Computed values

compound & symmetry & system & functional & remark & result \\
\hline
MnNi5 & P2/m & - & r2SCAN & - & calculated band gap 0.00 eV \\
MoNb$_{5}$ & No. 65 & under uniaxial strain of -2.4% in the [010] direction & HSE06 & doubtful: differences from other cells or methods may come from unequal k-meshes, smearings or other settings; without LO-TO splitting & highest zone-center phonon frequency 242 cm⁻¹ \\
LaTaPO & P4/nmm & - & HSE06 & - & volume 18.6 Å³ per atom \\
YNi2B2 & C2/c & - & r2SCAN & - & density of states within about 0.2 eV of the Fermi level 0.433 states/eV per atom \\
NbAsP & C2/m & - & revTPSS & - & calculated band gap 0.00 eV \\
Mo$_{3}$S$_{4}$Se$_{2}$ & No. 156 & - & PBEsol+DMFT & - & largest lasting moment of a d shell in the paramagnet 0.105 μB; largest instantaneous moment of a d shell 1.778 μB; mass enhancement of the quasiparticles 1.103 \\
BrCClN$_{2}$Sr$_{2}$ & No. 8 & - & r2SCAN & without LO-TO splitting & highest zone-center phonon frequency 2033 cm⁻¹ \\
Hf$_{3}$N$_{2}$S$_{2}$Zr & No. 156 & - & WC & doubtful: it includes the strain energy of another functional's geometry & formation energy -1.70 eV per atom \\
AlAuI$_{4}$ & No. 82 & - & PBEsol & - & mean electron effective mass 0.29 electron masses \\
CdPb$_{3}$Se$_{4}$ & No. 221 & - & HSEsol & - & volume 26.9 Å³ per atom \\
MgAg2SiS4 & Pmn21 & - & PET-OMAD-S (machine-learned potential) & - & shear modulus (Hill average) 16.58 GPa; Young's modulus (Hill average) 45.58 GPa; highest zone-centre vibration of the computed cell 517.1 cm⁻¹; Poisson's ratio (Hill average) 0.375; longitudinal speed of sound in a polycrystal 4.601 km/s; transverse speed of sound in a polycrystal 2.058 km/s \\
Cl$_{6}$CsInKSc & No. 146 & - & r2SCAN & - & static dielectric constant 11.9 \\
Ge$_{7}$Si$_{3}$ & No. 44 & - & GFN1-xTB (tight binding) & without LO-TO splitting & highest zone-center phonon frequency 325 cm⁻¹ \\
GaLaNi & No. 129 & - & HISS & - & density of states within about 0.2 eV of the Fermi level 0.433 states/eV per atom \\
Cl$_{5}$NbRb$_{2}$Se & No. 107 & under 6 GPa & r2SCAN & - & static dielectric constant 7.2 \\
Mg2Hg2TeSe3 & Fmm2 & - & HSE06 & - & density 5.747 g/cm³; mean distance to the nearest neighbour 2.633 Å; lattice constant a 8.777 Å; lattice constant b 8.793 Å; lattice constant c 12.20 Å; mean distance from Te to its 4 nearest neighbours 2.786 Å \\
Na$_{2}$O$_{5}$Ti$_{2}$ & No. 12 & - & HSE06 & - & calculated band gap 4.87 eV \\
Cd$_{3}$Cs$_{2}$MgP$_{4}$Rb$_{2}$ & No. 42 & - & PBEsol & - & mean electron effective mass 0.19 electron masses \\
CdMgS$_{4}$Zn$_{2}$ & No. 38 & - & r2SCAN & - & lowest optical phonon at the zone centre (negative if imaginary) 29.39 cm⁻¹ \\
BaIn$_{4}$O$_{8}$Sr & No. 6 & - & r2SCAN & - & formation energy -2.17 eV per atom \\
AgCu$_{3}$Rh$_{2}$ & No. 123 & lattice parameters set to Rh$_{2}$AgZn$_{3}$ values & r2SCAN & - & resistivity times mean free path, ρλ (mean over directions) 11.80 10⁻¹⁶ Ω m²; resistivity times mean free path, ρλ (in the basal plane) 10.45 10⁻¹⁶ Ω m²; resistivity times mean free path, ρλ (along c) 15.89 10⁻¹⁶ Ω m² \\
B$_{2}$Ba$_{2}$CdO$_{6}$ & No. 12 & under uniaxial strain of +3% in the [010] direction & r2SCAN+rVV10 & - & energy relative to the unstrained cell 6.044 meV/atom; uniaxial stress, positive in tension 4.778 GPa \\
MgAl2Se4 & P-42m & - & r2SCAN & - & volume 25.3 Å³ per atom \\
Cu$_{2}$S$_{3}$Si & No. 44 & - & HSE06 & - & mean electron effective mass 0.41 electron masses \\
CMo$_{2}$Nb & No. 63 & - & r2SCAN & without LO-TO splitting & highest zone-center phonon frequency 497 cm⁻¹ \\
MoSe$_{2}$Te$_{2}$V & No. 156 & - & SCAN+rVV10 & - & volume 23.0 Å³ per atom \\
Al$_{4}$AsN$_{2}$P & No. 25 & - & r2SCAN+rVV10 & doubtful: it includes the strain energy of another functional's geometry & formation energy -0.84 eV per atom \\
Se$_{4}$W$_{2}$Zn & No. 227 & - & AM05 & doubtful: it includes the strain energy of another functional's geometry & formation energy 0.02 eV per atom \\
Zn5S3Te2 & C2 & - & PBEsol & - & static dielectric constant 10.5 \\
MgMn2P2 & P-3m1 & - & HSE06 & - & calculated band gap 0.00 eV \\
AlAsIn$_{2}$P$_{2}$ & No. 119 & biaxial ε$_{∥}$ = +0.8%, (001) plane & LDA & - & volume 24.3 Å³ per atom \\
CN$_{4}$Nb$_{3}$Ta$_{2}$ & No. 187 & - & PBEsol & without LO-TO splitting & highest zone-center phonon frequency 696 cm⁻¹ \\